DFT results

Crystal	Symmetry	System	Functional	Remark	Result
Fr2PdF4 (francium palladium fluoride)	P4/mmm	point defect Cu_Pd, substitution level 1/4	r²SCAN+D3(BJ)-ATM	-	calculated largest gap near E_F 2.270 eV; calculated electronic gap between occupied and empty levels 2.270 eV
intermetallic Ti2TaSn	P42/mmc	point defect Ta_Sn⁰, 32-atom cell, μ_i = μ_i(pure element)	HSE06 hybrid DFT	doubtful: it includes the strain energy of another functional's geometry	E_form -0.04 eV